{"compound": "the aqueous cleavage of the Si-N bond of Si(OH)2-NH in the ring Si(OH)2NH(SiH2NH)2 (a cluster model of silicon nitride) by F⁻", "system": "3 further explicit waters, etchant at 1 mol/L, associative path", "method": "ωB97M-V/SMD//B3LYP-D4", "remark": "this method missed its lab check; ωB97M-V's Si-N barriers are far below those from measured etch rates", "Gibbs energy of activation at 25 °C taken as the largest increase from the reactants or any preceding minimum [kJ mol⁻¹]": 68.6, "common logarithm of the transition-state theory (TST) rate per bond per second in 1 molar etchant at 25 °C": 0.8, "dilute-limit log k at 25 °C (k = second-order Eyring rate constant per bond in M⁻¹ s⁻¹)": 0.8}
{"compound": "gaseous imidazole", "system": "C atom (bonded to H, C and N; the lower in binding energy of 2 such), isolated molecule", "method": "r2SCAN on r2SCAN+rVV10 geometries", "Bader atomic charge q(C) in the electronic ground state [e]": 0.48, "Bader charge on C in the core-hole state, including the charge of the hole [e]": -0.80}
{"compound": "cubic iridium (Ir)", "space_group": "Fm3̄m, #225", "system": "(311) facet, 16.2 Å slab, relaxed in the 1×1 cell, cut between atomic planes 1.16 Å apart", "method": "r2SCAN", "work function [eV]": 5.32, "experiment": "Ir (fcc, Fm-3m): work function = 5.3 eV (polycrystal)"}
{"compound": "alpha-Al2O3", "space_group": "R-3c", "system": "vacancy of Al, charge +2, spin 3/2, about C1 symmetry, nucleus: O with 4 Al at 1.86 to 2.06 Å, 2.29 Å from the atom with the most spin", "method": "DD-PBE0 on HSE06 geometries", "remark": "a lower, rearranged state exists; the state is in doubt", "¹⁷O hyperfine coupling (A_xx + A_yy + A_zz)/3 [MHz]": -12.2, "¹⁷O axial hyperfine parameter b with A∥ = a + 2b [MHz]": -7.82, "quadrupolar coupling constant χ of oxygen-17 [MHz]": 3.33, "spin-up minus spin-down electron count in the atom's Voronoi cell [electrons]": 0.132}
{"compound": "the gas-phase dissociative ionization e⁻ + NbOBr → NbO + Br⁺ + 2 e⁻", "method": "B2GP-PLYP-D3(BJ)//ωB97X-D3(BJ)", "remark": "not checked against measurements", "thermodynamic threshold energy at 0 K [eV]": 15.60}
{"compound": "β-trisilicon tetranitride", "system": "silicon-site carbon (C_Si), charge -3, spin 1/2, about C1 symmetry", "method": "HSE06", "remark": "this charge is never the stable one", "net spin magnetization summed over all C sites [electrons]": 0.69, "net spin magnetization summed over all N sites [electrons]": 0.22, "net spin magnetization summed over all Si sites [electrons]": 0.09}
{"compound": "gaseous Te(SH)", "system": "name: (sulfanyl)tellurium", "method": "ωB97M-V//ωB97X-D3(BJ)", "remark": "not checked against measurements", "IP_vert [eV]": 8.56, "EA_vert [eV]": 1.86, "adiabatic electron affinity EA_ad [eV]": 2.00, "VDE of the anion [eV]": 2.03}
{"compound": "gas-phase reaction cyclo[CH2CH2CH2CH2CH2] → cyclo[CH2CH2CH2CH2CH] + H", "method": "a collision-limit estimate on PBE0-D3(BJ) with Lindemann falloff", "remark": "not checked against measurements", "log k upper limit (base 10, k in s⁻¹) at 300 °C and 100 Pa N₂": -17.0}
{"compound": "tetragonal (P42/nmc) Hf₀.₅Zr₀.₅O₂ co-doped with Al on 12.5% and Ge on 6.25% of the cation sites, with compensating vacancies on 3.12% of the O sites", "system": "stress-free, one quasi-random Hf13Zr13Al4Ge2O62 cell", "method": "r2SCAN", "remark": "not checked against measurements; the tetragonal cell is distorted, and is tetragonal only on average", "pseudocubic lattice parameter, shortest axis [Å]": 5.030, "intermediate pseudocubic lattice parameter [Å]": 5.033, "longest pseudocubic lattice parameter [Å]": 5.201}
{"compound": "amorphous SiO2 with 4.1 OH per nm²", "system": "RuO4 adsorbed on a full inhibitor layer of 1,2,4-triazole (bound by triazole + OH* → C2H2N3* + H2O; 3.4 per nm²), 1.45 nm² cell", "method": "rev-vdW-DF2//r2SCAN+rVV10", "remark": "not checked against measurements; one patch of a glass that a learned potential made; the slab has a lower form", "ΔE_ads for the molecularly adsorbed state (negative = stable) [eV]": -0.37}
{"compound": "Br_Cu in Cu(110) (site depth 2.5 Å)", "method": "r2SCAN+rVV10 on rescaled rev-vdW-DF2 geometries", "remark": "the same calculation in rev-vdW-DF2 missed its lab check on pure metals", "substitution energy ΔE_sub (Br source: HBr gas minus 0.5 H₂, Cu sink: solid Cu) [eV]": 2.48, "segregation energy relative to the equivalent site 3.7 Å below the surface (negative if this site is favored) [eV]": -0.10}
{"compound": "pristine (100) surface of TiN", "system": "reaction [C2H3O2]* + Mo(MeCp)(CO)2(NO) → [C2H3O2]Mo(MeCp)(CO)(NO)* + CO (Mo(MeCp)(CO)2(NO) = dicarbonyl(methylcyclopentadienyl)(nitrosyl)molybdenum) at a full inhibitor layer of acetic acid (bound by AcOH → C2H3O2* + ½ H2; 5.6 per nm²), 1.78 nm² cell", "method": "r2SCAN+rVV10", "remark": "an unconfirmed saddle; other bonds change too", "q_B(reacting O, TS) from Bader charge analysis [e]": -1.24, "q_B(reacting Mo, TS) from Bader charge analysis [e]": 1.64, "q_B(reacting C, TS) from Bader charge analysis [e]": 1.02}